Calculated properties

r²SCAN run on Mg2GeO4 [Pnma] finished: static dielectric constant = 7.5
r²SCAN run on orthorhombic perovskite scandium aluminate finished: static dielectric constant = 18.1
HSE06 run on Li7NbO6 [P1, No. 1] finished: static dielectric constant = 15.1
PBE0 run on CaNb2O4 [Pbcm, No. 57] finished: static dielectric constant = 11.3